DFT results

hexagonal GaN, Ga vacancy adjacent to B on the Ga site, charge -3, atom: B with 4 N at 1.50 to 1.72 Å, part of the defect by r²SCAN → ground-state partial charge on boron from Bader analysis 2.18 e
Cu2 supported on Si(100)-2×1 saturated with NH2 and H (one of each per dimer, all NH2 on the same side of the row), lowest-energy 3D or upright configuration by r2SCAN+rVV10 (remark: may include a change of the surface itself; the heaped form may be barely stable, or a saddle) → shortest Cu-Cu distance in the cluster 2.25 angstrom, shortest distance to a surface H atom 2.23 angstrom, total Bader charge of the cluster -0.16 e, net spin magnetization of the cluster by Hirshfeld partitioning 0.0 μB, cluster/support interaction energy with the isolated cluster kept at its adsorbed geometry (positive for attraction) 1.80 eV
cleavage of the AlH–NiPr2 bond in gas-phase AlH(NiPr2) by r2SCAN-D4//ωB97X-D3(BJ) (remark: not checked against measurements) → BDE(0 K) 2.55 eV
bare W(110), reaction [C2H6N]* + AlMe3 → Me* + [C2H6N]AlMe2 (AlMe3 = trimethylaluminium) at a full inhibitor layer of bis(dimethylamino)dimethylsilane (bound by SiMe2(NMe2)2 → SiC4H12N* + C2H6N*; 1.3 per nm²), 1.48 nm² cell by rev-vdW-DF2//r2SCAN+rVV10 (remark: not checked against measurements; from a constrained structure, not a true saddle) → ΔETS (vs. separated reactants) -0.62 eV
amorphous phase of In-Ga-Zn-O with 4:1:1 cation stoichiometry, O atom (bonded to 3 In; 2.76 Å from the defect) at an O vacancy holding one H (charge -1; as H on metal; the missing O was bonded to 3 In and 1 Ga; nearest metals In at 2.2 Å, In at 2.2 Å, Ga at 2.6 Å, In at 2.9 Å and In at 3.0 Å) by HSE06 on r2SCAN geometries (remark: such values missed their lab check; a learned potential made the glass; metals trap two of the electrons, and in HSE06 such forms are almost never as stable as charge +1; includes a lasting rearrangement of the glass) → ¹⁷O quadrupolar coupling constant C_Q 4.10 MHz
H-terminated Si0.75Ge0.25(001)-(2×1), pseudomorphically strained to Si (−1.0%), reaction SiH4(g) + H* → SiH3* + H2(g) (exchange with a surface group; the molecule's Si atom gives one of its own H atoms to the leaving group, and takes the surface's) at a surface Si atom, periodic surface cell, 2.36 nm² by HSE06-D3(BJ)//r2SCAN+rVV10 (remark: not checked against measurements; one random arrangement of the alloy) → precursor-state adsorption energy before reaction (negative = bound) -0.30 eV, E_rxn (separated products vs. separated reactants) -0.28 eV, energy of the adsorbed products relative to the separated reactants, before desorption -0.33 eV, energy required to desorb the gaseous product 0.05 eV
Hf(CH3NCH2)(N(CH3)2) on the Hf/N-terminated HfN(100) surface by rev-vdW-DF2 (remark: the program warned about an electronic state) → net atoms-in-molecules (AIM) charge of the adsorbate -0.50 e, Δφ on adsorption at 1.03 nm² per adsorbate 0.31 eV, highest harmonic vibrational frequency of the adsorbate 2993 cm⁻¹
detachment of a C atom from a C6* chain to give CCCCC* + C* on Mo3Si(110) with Si termination, chain-C6: a chain of bare carbon atoms by rev-vdW-DF2 (remark: not checked against measurements) → reaction energy at infinite separation of the adsorbed species 0.52 eV
Cu (space group Fm-3m), W_Cu-B_i pair, 108 atoms in the defect-free supercell by PBEsol on rescaled r2SCAN geometries (remark: not checked against measurements; the lone B has another site of nearly the same energy; only an order of magnitude, with no vibrational entropy) → log₁₀ K_pair at 100 °C (dilute-limit equilibrium ratio of pair concentration to the product of isolated-solute concentrations, all per host atom) 8.0, log₁₀ K_pair at 400 °C (dilute-limit equilibrium ratio of pair concentration to the product of isolated-solute concentrations, all per host atom) 4.9
H-adsorbed Rh(111) (θ = 4.0 H/nm², initially adsorbate-free surface), 0.75 nm^2 surface supercell by r2SCAN+rVV10 (remark: r2SCAN+rVV10's magnetism here may be an artefact; this method missed its lab check on level shifts) → Φ 5.31 eV, work function shift with respect to the unmodified surface 0.07 eV
N2 adsorbed on Al-terminated RuAl(100) by r2SCAN+rVV10//rev-vdW-DF2 (remark: the same calculation in rev-vdW-DF2 missed its lab check) → E_ads (negative if bound) -0.71 eV, formation energy referenced to gas-phase NH3 and H2 1.28 eV
atomic H adlayer on Ir(111), cell cross-section 1.03 nm^2 by rev-vdW-DF2 → WF at 7.8 per nm² 5.63 eV, mean atoms-in-molecules (Bader) net charge per adsorbate at 7.8 per square nanometre -0.05 e, WF at 9.7 per nm² 5.61 eV, mean atoms-in-molecules (Bader) net charge per adsorbate at 9.7 per square nanometre -0.05 e, WF at 11.6 per nm² 5.59 eV, mean atoms-in-molecules (Bader) net charge per adsorbate at 11.6 per square nanometre -0.05 e
gas-phase abstraction Pt(CH3)2(cod) + CH3 → Pt(CH2)(CH3)(cod) + CH4, cod: 1,5-cyclooctadiene by PW6B95-D3(BJ)//ωB97X-D3(BJ) (remark: the same calculation in ωB97M-V missed its lab check on activation energies) → 298 K activation enthalpy for the doublet channel measured from the separated-reactant asymptote 32.7 kJ mol⁻¹
F-covered monoclinic HfO2(-111), 18.3 F atoms/nm², etch step *HfF5 + *O + HF(g) + H2O(g) → *HfF5-F + *O-H + H2O(g) (HF splitting its H-F bond over HfF5 and O, with H2O as the proton's relay), 1.31 nm^2 surface supercell by r2SCAN+rVV10 (remark: not checked against measurements; a barrierless path may exist; a higher saddle may lie on the way; other bonds change too; the product isn't quite the equation's; the saddle covers only a later part of the step; the saddle covers only part of the step; the saddle may be that of another motion; the surface is metastable, as it has a lower form) → Ea,rev (from the adsorbed products) 0.03 eV
Ni5Al3 (space group Cmmm), 0.2 at.% off stoichiometry on the Al-rich side, lattice constants a < b by RPBE + transition-state theory with r2SCAN vibrations (remark: the same calculation in r2SCAN missed its lab check on diffusion in compounds; a lower path may exist) → Arrhenius activation energy of the a-axis net-transport diffusion coefficient (not the tracer one) of Al at 300 °C 2.71 eV, log10 of the mass-transport (non-tracer) diffusion coefficient of Al along the a axis in cm²/s at 100 °C -39.8, log10 of the mass-transport (non-tracer) diffusion coefficient of Al along the a axis in cm²/s at 300 °C -27.0, log10 of the mass-transport (non-tracer) diffusion coefficient of Al along the a axis in cm²/s at 400 °C -23.5
the gas-phase reaction GeH4 + H2S → GeH3(SH) + H2 by transition-state theory on ωB97M-V//PBE0-D3(BJ) (remark: not checked against measurements; the barrier from the reactants' complex may be much higher) → log10 of the pseudo-first-order rate coefficient (s⁻¹) at 200 °C under 100 Pa of the co-reactant -21.3, log10 of the pseudo-first-order rate coefficient (s⁻¹) at 300 °C under 100 Pa of the co-reactant -16.8, log10 of the pseudo-first-order rate coefficient (s⁻¹) at 400 °C under 100 Pa of the co-reactant -13.6